Simulation summary

We ran optB88-vdW on hexagonal MoSeTe (No. 187) and found that its hole eff. mass (directional harmonic avg.) is 0.849 m_e.
When rhombohedral InGaO3 (No. 161) is calculated with DFT (PBEsol), the hole eff. mass (directional harmonic avg.) is 1.524 m_e.
We ran BLYP on ZnCdTe2 (P-4m2) and found that its hole eff. mass (directional harmonic avg.) is 0.164 m_e.
When LaScTa2O8 (Cm) is calculated with r2SCAN+D3(BJ)-ATM, the hole eff. mass (directional harmonic avg.) is 4.199 m_e.